{"formula": "ZrNi2Si2", "sg": "I4/mmm", "xc": "PBE", "modulus of elasticity in shear [GPa]": 82, "modulus of elasticity in tension [GPa]": 212}
{"formula": "NaMnTiF6", "sg": "P312", "xc": "r2SCAN", "formation energy [eV per atom]": -3.24}
{"formula": "KAl(SO4)2", "sg": "No. 148", "xc": "HSE06", "formation energy [eV per atom]": -1.97}
{"formula": "Ba2TiReO6", "sg": "No. 166", "xc": "r2SCAN", "density [g/cm³]": 7.31, "decomposition energy (negative if stable) [meV/atom]": 61, "cohesive energy Ec [eV per atom]": 6.15}